PBEsol on rescaled r²SCAN geometries gives a free-standing (110) slab, 4.91 nm thick, of cubic Mo in Im-3m (number of atomic layers: 22, T: 300 K, transport axis: [001]) (remark: not checked against measurements) a Sharvin conductance per width G_Sh/W at a Fermi-level offset of -0.2 eV of 78.3 G₀/nm, a Sharvin conductance per width G_Sh/W at a Fermi-level offset of -0.1 eV of 78.7 G₀/nm, a Sharvin conductance per width G_Sh/W at a Fermi-level offset of +0.1 eV of 84.2 G₀/nm and a Sharvin conductance per width G_Sh/W at a Fermi-level offset of +0.2 eV of 92.0 G₀/nm.
RPBE + harmonic transition-state theory on rescaled rev-vdW-DF2 geometries and vibrations predicts that inward transport of phosphorus atoms at the (10-11)-oriented ruthenium surface (phosphorus at 1.5 atoms/nm², surface-to-subsurface, from the lowest-energy surface site to the lowest-energy site 2.15–4.3 Å deep) (remark: not checked against measurements; the saddle leads to a state with a displaced host atom) has a log₁₀ k (T = 200 °C, k in s⁻¹) of -46.2, a log₁₀ k (T = 300 °C, k in s⁻¹) of -36.0 and a log₁₀ k (T = 400 °C, k in s⁻¹) of -28.8.
r2SCAN predicts that Cl substituting for Al at the metastable form of the Σ5 (310)[001] symmetric tilt grain boundary in θ-CuAl2 (substituting for Al 0.6 Å from the boundary plane, one solute atom per 0.91 nm²) (remark: not checked against measurements; a lower structure may exist; the solute relaxes over 1 Å off that site) has a solute segregation energy, referenced to a substitutional site in bulk CuAl2 (negative values favour segregation) of -1.05 eV.
r2SCAN predicts that an O atom (bonded to 3 In at 2.05 to 2.22 Å) in amorphous In-Ga oxide (In:Ga = 1:1) (defect-free, quenched sample 6) (remark: such values missed their lab check; a learned potential made the glass) has a C_Q(¹⁷O) of -3.90 MHz and a quadrupolar asymmetry of 0.62.
rev-vdW-DF2 predicts that a single Si adatom on monolayer WSe2 (remark: not checked against measurements) has an adatom adsorption energy, E_ads = E(slab+atom) − E(slab) − E(atom) of -1.195 eV.
RPBE//rev-vdW-DF2 gives the reaction RhF6* → RhF5* + F* on Si-terminated MnP-type RhSi(011) (axes b < a < c) precovered with 12.6 H per nm² (cell cross-section 1.58 nm^2) a transition-state energy relative to that on the clean surface, both referenced to the gas phase of 1.15 eV.
HSE06 gives a Ge dangling bond (backed by two Ge and one O) with added O near the interface of GeO2 on Ge(001) (0.8 Å into the Ge from interface 1) (remark: one site in one model; the site was built around H, so may be tight; a lower structure may be missing; the passivant also bonds to other atoms; includes a wider rearrangement of the stack; not checked against measurements) a binding energy with respect to atomic O (positive = exothermic binding), q = +1 → +1 of 4.99 eV, a binding energy with respect to atomic O (positive = exothermic binding), q = 0 → 0 of 4.65 eV and an E_bind (isolated O atom reference, E_F = E_VBM(Ge), > 0 if bound) of 4.95 eV.
r2SCAN predicts that O on C's site next to interstitial H in 4H-SiC in P63mc (4H polytype, charge -1, on the C site with 4 Si at 1.89 Å, atom: O with 2 Si at 1.63 to 1.70 Å, part of the defect) has a ground-state q_Bader(O) of -1.66 e.
r²SCAN+rVV10 on rescaled rev-vdW-DF2 geometries gives the surface-bound S atom on a slab of CoAl(110) with Al and Co in the top layer (sulfur coverage of 1.5 nm⁻², most stable position) (remark: the same calculation in rev-vdW-DF2 missed its lab check on pure metals; the slab may have a lower magnetic state) a ΔE_ads for H2S(g) + * → S* + H2(g) (negative if exothermic) of -2.14 eV.
HSE06 on r²SCAN geometries predicts that an O atom (bonded to 3 Ga at 1.84 to 1.89 Å) (the 2nd highest in coupling of 4 such) in Ga2O3 in the amorphous phase (melt-quench model no. 5, without defects) (remark: such values missed their lab check; a learned potential made the glass) has a C_Q(¹⁷O) of 6.17 MHz.
HSE06-D3(BJ)//r²SCAN+rVV10 gives the etch step (*N)2(*NH)Si(NH2) + HF(g) + H2O(g) → (*N)2SiF(NH2)···*NH2 + H2O(g) (HF adding across the Si-N back bond (to *NH), with H2O as the proton's relay) on β-Si3N4 (0001) slab with 6.0 surface NH2 and 6.0 surface NH per square nanometer (1.50 nm^2 surface supercell) (remark: r2SCAN+rVV10 missed its lab check on barriers; a lower path may exist) an E(TS) − E(adsorbed state) of 1.36 eV, an energy of the TS referenced to the separated reactants of -0.01 eV and a barrier for the reverse step, starting from an intermediate of 0.65 eV.
r²SCAN+rVV10 gives one HCl molecule in amorphous SiO2 of ordinary density, built by bond switching (at one cell's lowest site, centred 3.26 Å from the nearest atom of the undisturbed glass, closest contact H to O 2.01 Å) (remark: not checked against measurements; the glass is a bond-switching model) a solution energy (relative to the free gas, negative if bound) of -0.46 eV and a ZPE correction to E_sol of 0.05 eV.